Task: estimate the dielectric-dependent PBE0 result for 4H-SiC with an amorphous TaYO<sub>4</sub> overlayer (remark: a learned potential made the glass).
Answer: calculated insulator gap 5.93 eV

Task: estimate the dielectric-dependent PBE0 result for 4H-SiC with an amorphous Ta<sub>0.6</sub>Ge<sub>0.4</sub>O<sub>1.67</sub>N<sub>0.42</sub> overlayer (remark: a learned potential made the glass).
Answer: calculated insulator gap 4.78 eV

Q: What does dielectric-dependent PBE0 give for GaN with an amorphous AlLaO<sub>3</sub> overlayer (remark: a learned potential made the glass)?
A: The calculated insulator gap is 6.15 eV.

Task: estimate the dielectric-dependent PBE0 result for GaN with an amorphous BScO<sub>3</sub> overlayer (remark: a learned potential made the glass).
Answer: calculated insulator gap 7.49 eV